Relaxed structures from a DFT study of Fe on Al's site at the Al core of the 90° Shockley partial in AlAs (F-43m)

They can include metastable forms and reference structures, such as a clean host or a free molecule. Learned potentials proposed many of the starting structures, and made any amorphous part.

The defect in the dipole's cell (Al287As288Fe, charge +2, net moment 3 μB), relaxed in r2SCAN:
576
Lattice="19.6482 -19.728 0.0167 22.0094 19.728 -0.0284 0 0 16.0645" pbc="T T T"
As 10.991 -10.278 0.022
As 17.98 -10.271 0.007
Al 20.303 -9.452 0.005
As 20.34 -6.989 0.007
As 27.229 -6.994 0.005
Al 22.659 -6.163 0.004
Al 29.539 -6.208 0.026
Al 8.625 -6.139 0.014
As 8.55 -3.667 0.016
As 22.787 -3.698 0.002
As 29.605 -3.742 0.02
Al 3.837 -2.867 0.006
Al 18.199 -2.875 -0.001
As 3.538 -0.409 0.01
As 35.483 2.83 0.006
As 7.651 2.899 -0.001
As 21.178 2.873 -0.005
As 14.347 3.03 -0.001
Al 23.515 3.714 -0.006
Al 16.672 3.753 0.007
As 30.651 6.11 0.038
As 16.74 6.193 0.012
As 23.63 6.172 0
Al 12.166 7.017 -0.005
Al 19.046 7 0.004
Al 25.963 6.986 0.005
Al 32.99 6.96 0.003
As 12.159 9.447 -0.002
As 19.066 9.452 0.009
As 26.002 9.452 0
Al 14.465 10.233 0.034
Al 21.37 10.283 -0.002
Al 28.331 10.273 0.011
As 21.332 12.745 -0.009
As 28.311 12.746 -0.006
Al 16.728 13.489 -0.002
Al 23.641 13.569 -0.013
Al 8.052 0.458 0.057
Al 30.634 3.629 0.099
As 14.435 12.675 0.078
Al 31.923 -3.015 0.233
Al 14.044 0.634 0.184
As 32.481 -0.608 0.746
Al 11.542 0.653 1.619
As 34.786 -0.615 1.746
As 12.264 -3.618 1.891
As 28.842 -0.471 1.944
Al 24.352 0.429 1.934
As 22.033 19.309 1.95
As 16.994 -16.844 2.005
Al 19.307 -16.015 2.006
As 19.183 -13.559 2.01
As 26.068 -13.512 1.991
Al 14.482 -12.767 2.017
Al 21.492 -12.737 2.007
As 14.477 -10.283 2.012
As 21.455 -10.278 2.009
As 28.337 -10.256 2.004
Al 16.813 -9.452 2.016
Al 30.653 -9.506 2.018
Al 9.827 -9.42 2.033
Al 23.76 -9.45 2.008
As 30.644 -7.076 2.02
As 16.853 -6.978 2.019
As 23.788 -6.992 2.01
As 9.841 -6.925 2.023
Al 19.192 -6.164 2.015
Al 26.095 -6.179 2.008
Al 12.193 -6.105 1.965
As 5.049 -3.673 2.023
As 19.32 -3.697 2.018
As 26.191 -3.718 2.003
Al 35.155 -3.046 2.017
Al 14.686 -2.852 1.991
Al 21.663 -2.864 2.005
Al 28.499 -2.93 2.018
As 21.992 -0.411 1.983
Al 4.676 0.429 2.031
Al 17.496 0.424 2.018
Al 39.349 0.433 1.951
As 4.237 2.869 1.993
As 17.749 2.874 2.012
As 24.682 2.876 1.992
As 10.968 2.993 1.96
Al 34.203 3.581 2.018
Al 20.064 3.708 2.009
Al 27.054 3.678 2.002
Al 6.484 3.776 1.975
Al 13.246 3.831 2.02
As 27.137 6.147 2.008
As 34.153 6.076 2.001
As 20.173 6.165 2.012
As 13.298 6.254 2.018
Al 8.707 7.04 1.973
Al 15.612 7.003 2.025
Al 22.486 7 2.009
Al 29.484 6.953 2.049
As 15.617 9.442 2.037
As 29.513 9.439 2.02
As 22.523 9.462 2.007
Al 17.915 10.26 2.018
Al 24.842 10.287 2.007
As 17.875 12.713 2.016
As 24.818 12.754 1.998
Al 20.166 13.551 2
Al 27.139 13.586 2.003
As 20.051 16.011 1.983
Al 22.339 16.851 1.976
Al 32.937 -6.299 2.127
Al 7.372 -2.803 2.052
As 15.177 -0.422 2.065
As 7.069 -0.345 2.14
As 31.766 2.781 2.155
As 32.894 -3.864 2.27
Al 31.076 0.413 2.478
As 11.839 -0.434 3.789
Al 11.182 -2.816 3.948
As 38.141 -0.42 3.906
Al 27.687 0.416 3.899
Al 35.755 0.417 3.881
As 20.45 -16.854 4.016
Al 22.745 -16.02 4.02
As 15.685 -13.567 4.02
As 22.633 -13.566 4.018
Al 18.012 -12.741 4.018
Al 24.924 -12.732 4.016
As 10.993 -10.288 4.033
As 17.982 -10.277 4.02
As 24.885 -10.284 4.018
Al 20.304 -9.456 4.019
Al 27.183 -9.478 4.013
Al 13.319 -9.421 4.017
As 20.34 -6.993 4.02
As 27.183 -7.042 4.018
As 13.342 -6.929 4.003
Al 29.499 -6.33 4.027
Al 22.658 -6.165 4.017
Al 15.697 -6.133 4.028
Al 8.683 -6.035 4.033
As 29.489 -3.913 4.01
As 36.292 -3.768 4.046
As 15.797 -3.657 4.041
As 22.777 -3.703 4.014
As 8.711 -3.511 4.035
Al 3.8 -2.878 4.017
Al 18.181 -2.86 4.026
Al 25.096 -2.877 4.008
As 3.464 -0.424 3.985
As 25.378 -0.42 3.98
Al 1.139 0.423 3.979
Al 20.886 0.423 4.02
As 28.205 2.838 4.033
As 14.333 2.882 3.992
As 21.195 2.873 4.013
As 35.464 2.858 4.005
As 7.561 3.023 3.998
Al 16.635 3.705 4.023
Al 23.529 3.709 4.004
Al 37.808 3.699 3.981
Al 9.845 3.826 3.997
As 16.725 6.157 4.028
As 23.643 6.172 4.011
As 9.857 6.259 3.971
Al 32.992 6.949 4.017
Al 12.156 7.039 4.022
Al 19.031 6.98 4.021
Al 25.975 6.996 4.014
As 19.058 9.434 4.021
As 12.152 9.469 4.023
As 26.021 9.468 4.011
Al 21.36 10.271 4.016
Al 28.353 10.307 4.02
As 21.321 12.731 4.008
As 28.361 12.796 4.006
Al 16.729 13.504 4.033
Al 23.627 13.556 4.003
As 23.507 16.015 3.987
Al 18.891 16.853 3.981
As 18.527 -0.411 4.068
Al 14.107 0.425 4.094
As 30.646 6.103 4.081
Al 14.469 10.219 4.052
As 14.453 12.652 4.093
Al 8.043 0.626 4.245
Al 30.62 3.622 4.15
Al 31.701 -3.039 4.272
As 31.181 -0.622 4.806
Al 10.347 0.63 5.385
As 28.867 -0.617 5.779
As 34.817 -0.479 5.921
Al 39.318 0.421 5.93
As 10.987 2.949 5.946
As 16.969 -16.853 6.021
Al 19.289 -16.025 6.026
As 19.172 -13.566 6.03
As 26.063 -13.518 6.037
Al 14.518 -12.729 6.031
Al 21.483 -12.744 6.03
As 14.494 -10.256 6.024
As 21.446 -10.285 6.03
As 28.337 -10.255 6.021
Al 23.751 -9.46 6.028
Al 30.647 -9.486 6.047
Al 9.829 -9.424 6.039
Al 16.827 -9.442 6.028
As 16.864 -6.975 6.027
As 23.773 -7.006 6.029
As 9.842 -6.929 6.035
Al 19.2 -6.161 6.029
Al 26.081 -6.209 6.029
Al 12.188 -6.087 6.028
As 26.152 -3.758 6.025
As 5.009 -3.713 6.017
As 19.327 -3.699 6.029
As 12.249 -3.595 6.035
Al 28.462 -3.037 6.007
Al 21.667 -2.866 6.026
Al 35.132 -2.943 6.036
Al 7.316 -2.826 6.019
As 21.99 -0.414 6.034
Al 4.475 0.415 6.037
Al 24.323 0.44 6.008
As 4.216 2.873 6.017
As 17.745 2.866 6.03
As 24.664 2.885 6.022
Al 20.062 3.698 6.022
Al 27.022 3.7 6.019
Al 34.283 3.692 6.049
Al 6.476 3.766 6.026
Al 13.268 3.754 6.001
As 13.294 6.197 6.01
As 20.172 6.158 6.026
As 27.127 6.163 6.029
As 34.202 6.155 6.023
Al 8.706 7.035 5.985
Al 15.599 6.987 6.037
Al 22.485 6.989 6.02
As 22.519 9.45 6.021
As 29.509 9.452 6.034
Al 17.914 10.244 6.03
Al 24.836 10.271 6.019
As 17.882 12.693 6.029
As 24.802 12.733 6.009
Al 20.165 13.554 6.014
Al 27.12 13.558 6.006
As 20.046 16.017 5.994
Al 22.334 16.855 5.992
As 22.027 19.316 5.962
As 30.643 -7.052 6.055
Al 32.946 -6.291 6.112
Al 14.658 -2.808 6.071
As 6.744 -0.423 6.055
Al 17.374 0.423 6.087
Al 29.471 6.973 6.064
As 15.613 9.429 6.056
As 32.913 -3.852 6.197
As 14.996 -0.36 6.212
As 31.947 2.833 6.173
Al 32.6 0.455 6.486
As 10.188 -0.432 7.632
Al 10.833 -2.806 7.935
Al 27.928 0.421 7.915
Al 35.974 0.397 7.884
Al 9.869 3.806 7.934
As 20.447 -16.856 8.039
Al 22.742 -16.022 8.041
As 15.686 -13.561 8.042
As 22.64 -13.563 8.04
Al 18.012 -12.736 8.041
Al 24.928 -12.707 8.04
As 17.98 -10.271 8.04
As 24.902 -10.257 8.039
Al 20.303 -9.451 8.039
Al 13.323 -9.435 8.037
Al 27.207 -9.446 8.031
As 13.361 -6.955 8.021
As 20.339 -6.988 8.04
As 27.228 -6.994 8.038
Al 8.609 -6.152 8.041
Al 15.712 -6.151 8.041
Al 22.659 -6.161 8.038
As 36.285 -3.792 8.025
As 8.521 -3.692 8.031
As 15.833 -3.688 8.045
As 22.785 -3.696 8.035
Al 3.814 -2.875 8.031
Al 18.197 -2.872 8.044
Al 25.109 -2.862 8.027
As 25.539 -0.415 7.954
As 38.282 -0.433 7.972
Al 1.117 0.417 8.039
Al 7.919 0.401 8.009
Al 20.859 0.423 8.036
As 35.483 2.829 8.04
As 7.636 2.872 7.987
As 21.18 2.872 8.038
As 28.236 2.859 8.005
As 14.405 3.017 8.023
Al 23.514 3.711 8.032
Al 37.809 3.705 8.016
Al 16.69 3.766 8.037
As 9.853 6.238 7.979
As 16.754 6.204 8.043
As 23.629 6.169 8.034
Al 12.159 7.01 8.01
Al 19.053 7.007 8.036
Al 25.961 6.982 8.038
Al 32.991 6.959 8.034
As 12.156 9.442 8.023
As 25.998 9.445 8.032
As 19.069 9.457 8.04
Al 21.37 10.283 8.029
Al 28.325 10.264 8.042
As 21.327 12.742 8.023
As 28.299 12.731 8.021
Al 16.727 13.489 8.031
Al 23.633 13.563 8.017
As 23.516 16.023 8.003
Al 18.893 16.831 8.008
As 10.991 -10.279 8.051
Al 29.538 -6.208 8.057
As 29.605 -3.741 8.052
As 3.462 -0.422 8.09
As 18.521 -0.424 8.069
Al 30.634 3.628 8.131
As 30.651 6.11 8.07
Al 14.461 10.231 8.063
As 14.434 12.674 8.109
Al 31.924 -3.016 8.264
Al 13.956 0.625 8.277
As 32.483 -0.608 8.776
Al 11.587 0.669 9.277
As 34.786 -0.616 9.779
As 12.23 -3.561 9.916
As 10.98 2.982 9.921
As 16.991 -16.845 10.044
Al 19.304 -16.015 10.048
As 19.181 -13.559 10.047
As 26.083 -13.548 10.032
Al 21.49 -12.736 10.045
As 14.477 -10.285 10.047
As 21.455 -10.278 10.044
As 28.339 -10.268 10.034
Al 16.814 -9.455 10.049
Al 30.653 -9.51 10.044
Al 23.76 -9.449 10.046
As 23.789 -6.992 10.044
As 9.841 -6.93 10.046
Al 19.194 -6.166 10.05
Al 26.096 -6.18 10.042
Al 12.182 -6.066 9.997
As 5.028 -3.687 10.046
As 26.192 -3.719 10.035
Al 21.665 -2.864 10.041
Al 14.671 -2.828 10.034
As 28.843 -0.472 9.974
As 22.001 -0.413 10.027
Al 24.357 0.428 9.971
Al 39.341 0.432 10.001
As 4.254 2.867 10.028
As 24.683 2.876 10.029
Al 6.521 3.731 9.982
Al 20.054 3.703 10.049
Al 27.054 3.678 10.036
Al 13.24 3.843 9.987
As 27.136 6.145 10.042
As 34.152 6.076 10.033
As 20.169 6.16 10.046
As 13.299 6.265 10.035
Al 8.716 7.025 9.99
Al 15.612 7.008 10.047
Al 22.482 6.996 10.043
As 22.519 9.458 10.04
Al 17.915 10.262 10.049
Al 24.837 10.281 10.038
As 17.875 12.714 10.049
As 24.809 12.747 10.029
Al 20.165 13.551 10.034
Al 27.13 13.573 10.029
As 20.049 16.01 10.018
Al 22.337 16.849 10.013
As 22.02 19.306 10.018
Al 14.481 -12.768 10.051
Al 9.829 -9.423 10.062
As 30.644 -7.079 10.05
As 16.855 -6.983 10.055
As 19.323 -3.701 10.056
Al 35.155 -3.047 10.05
Al 28.5 -2.93 10.05
Al 7.353 -2.845 10.064
Al 4.654 0.425 10.075
Al 17.447 0.415 10.103
As 17.74 2.866 10.053
Al 34.202 3.58 10.051
Al 29.484 6.951 10.081
As 15.618 9.446 10.067
As 29.513 9.437 10.051
Al 32.936 -6.301 10.158
As 7.059 -0.382 10.158
As 15.124 -0.409 10.168
As 31.766 2.781 10.186
As 32.893 -3.866 10.302
Al 31.077 0.412 10.508
As 11.349 -0.321 11.63
As 38.131 -0.422 11.948
Al 27.694 0.416 11.931
Al 35.748 0.417 11.916
Al 24.936 -12.744 12.045
As 24.891 -10.294 12.049
Al 27.189 -9.486 12.044
Al 13.315 -9.415 12.045
As 13.336 -6.919 12.025
Al 22.659 -6.165 12.05
As 29.49 -3.916 12.042
As 22.782 -3.705 12.046
As 8.675 -3.568 12.049
Al 25.1 -2.877 12.04
Al 11.089 -2.789 11.962
As 25.388 -0.422 12.012
Al 1.161 0.425 12.032
As 14.274 2.903 12.005
As 35.461 2.858 12.039
As 7.657 2.97 12.018
Al 16.601 3.697 12.043
Al 23.526 3.708 12.04
Al 37.805 3.698 12.016
Al 9.917 3.823 11.958
As 23.64 6.17 12.046
As 9.871 6.254 11.997
Al 32.991 6.949 12.049
Al 12.165 7.047 12.04
Al 25.971 6.992 12.047
As 26.016 9.463 12.044
Al 21.358 10.27 12.048
As 21.323 12.731 12.041
As 28.348 12.782 12.035
Al 23.63 13.556 12.035
As 23.516 16.017 12.022
Al 18.891 16.852 12.016
As 20.468 -16.852 12.052
Al 22.766 -16.021 12.052
As 15.683 -13.569 12.053
As 22.641 -13.568 12.052
Al 18.009 -12.742 12.052
As 10.991 -10.287 12.065
As 17.982 -10.279 12.053
Al 20.304 -9.458 12.052
As 20.343 -6.997 12.052
As 27.185 -7.049 12.05
Al 29.5 -6.334 12.058
Al 8.671 -6.075 12.056
Al 15.696 -6.136 12.06
As 36.292 -3.768 12.08
As 15.791 -3.665 12.07
Al 3.812 -2.882 12.051
Al 18.177 -2.865 12.06
As 3.503 -0.425 12.053
As 18.536 -0.418 12.112
Al 20.892 0.421 12.061
Al 13.841 0.471 12.077
Al 8.164 0.587 12.147
As 28.208 2.838 12.066
As 21.19 2.872 12.051
As 30.646 6.104 12.114
As 16.712 6.152 12.056
Al 19.022 6.976 12.05
As 19.055 9.432 12.053
As 12.154 9.475 12.052
Al 14.471 10.222 12.082
Al 28.346 10.296 12.051
As 14.453 12.654 12.126
Al 16.729 13.504 12.066
Al 30.62 3.623 12.183
Al 31.701 -3.041 12.304
As 31.182 -0.623 12.837
Fe 10.621 0.655 13.651
As 28.869 -0.618 13.812
As 14.493 -10.257 14.05
Al 12.18 -6.08 14.045
As 12.221 -3.576 14.032
Al 28.464 -3.038 14.039
As 34.81 -0.48 13.954
Al 4.624 0.429 14.046
Al 24.336 0.439 14.039
Al 39.319 0.423 13.963
As 4.267 2.875 14.04
As 10.964 2.998 13.995
Al 13.252 3.792 14.018
As 13.291 6.224 14.046
Al 8.724 7.026 14.017
As 24.812 12.743 14.043
Al 20.168 13.556 14.047
Al 27.134 13.568 14.042
As 20.052 16.019 14.027
Al 22.343 16.856 14.027
As 22.032 19.315 13.996
As 16.974 -16.852 14.052
Al 19.296 -16.025 14.056
As 19.173 -13.566 14.061
As 26.088 -13.54 14.057
Al 14.516 -12.728 14.061
Al 21.485 -12.744 14.06
As 21.447 -10.286 14.061
As 28.343 -10.264 14.054
Al 23.753 -9.46 14.054
Al 30.651 -9.488 14.081
Al 9.829 -9.427 14.074
Al 16.827 -9.446 14.059
As 30.643 -7.053 14.088
As 16.866 -6.981 14.055
As 23.775 -7.006 14.059
As 9.84 -6.932 14.067
Al 32.946 -6.292 14.145
Al 19.202 -6.167 14.059
Al 26.083 -6.211 14.06
As 26.154 -3.76 14.057
As 5.036 -3.693 14.055
As 19.332 -3.706 14.056
Al 7.362 -2.852 14.05
Al 21.672 -2.869 14.056
Al 35.13 -2.943 14.069
Al 14.633 -2.825 14.086
As 6.999 -0.394 14.079
As 22.009 -0.419 14.061
Al 17.33 0.426 14.082
As 17.712 2.866 14.054
As 24.668 2.885 14.054
Al 6.536 3.741 14.055
Al 20.044 3.697 14.051
Al 27.025 3.701 14.052
Al 34.28 3.693 14.082
As 20.163 6.157 14.057
As 27.127 6.163 14.061
As 34.2 6.156 14.056
Al 15.602 6.993 14.066
Al 22.481 6.99 14.052
Al 29.472 6.974 14.098
As 15.614 9.434 14.089
As 22.519 9.453 14.054
As 29.508 9.453 14.067
Al 17.916 10.246 14.062
Al 24.839 10.277 14.052
As 17.884 12.695 14.061
As 32.911 -3.853 14.231
As 14.888 -0.356 14.15
As 31.946 2.833 14.205
Al 32.596 0.455 14.52
As 10.406 -0.408 15.833
Al 27.931 0.421 15.948
Al 35.97 0.397 15.914
As 13.361 -6.958 16.036
Al 10.888 -2.845 16.006
As 18.522 -0.425 16.047
As 25.543 -0.417 15.988
As 38.278 -0.434 15.998
Al 1.163 0.421 16.043
Al 20.864 0.424 16.044
As 28.238 2.859 16.038
Al 37.81 3.706 16.045
Al 9.879 3.828 16.015
As 9.86 6.253 16.033
As 23.534 16.032 16.036
Al 18.894 16.831 16.038
As 20.463 -16.855 16.06
Al 22.759 -16.023 16.063
As 15.685 -13.56 16.072
As 22.646 -13.564 16.063
Al 18.012 -12.736 16.071
Al 24.932 -12.705 16.053
As 24.904 -10.256 16.06
Al 13.324 -9.438 16.061
Al 27.209 -9.446 16.06
Al 15.712 -6.156 16.063
As 36.285 -3.792 16.056
As 15.833 -3.689 16.055
Al 25.11 -2.863 16.058
